{"compound": "α-cristobalite SiO2(101) slab bearing 4.9 single silanols (≡Si-OH) per square nanometer of surface", "system": "band of the O-H stretch of weakly hydrogen-bonded OH bonded to Si (the higher in wavenumber of 2 such; 2 modes per cell) at the reacting site before the step O-H* + SiMe3(NMe2) → O-SiMe3* + HNMe2, A_cell = 1.6 nm²", "method": "GGA-PBEsol", "mean length of the stretching bonds [Å]": 0.979}